Computed values

indium gallium zinc oxide (R3m), cerium replacing gallium, ordered model, charge +1
functional: PBEsol
remark: its small supercell probably lowers the symmetry
minimum principal value of the onsite force-constant tensor Φii of the cerium atom: 21.6 eV/Å²
intermediate principal value of the onsite force-constant tensor Φii of the cerium atom: 21.7 eV/Å²
on-site spring constant k_max of cerium in the direction of greatest stiffness: 22.6 eV/Å²